DFT results

At the DFT (PBEsol) level, a two-dimensional crystal of S1 Se3 Sn2 (remark: doubtful) shows an ionisation energy of 5.99 eV.